* Heusler Pd₂MnSn: r²SCAN mass density 9.84 g/cm³, cohesive energy per atom 4.20 eV/atom, DOS(EF) 0.376 per eV per atom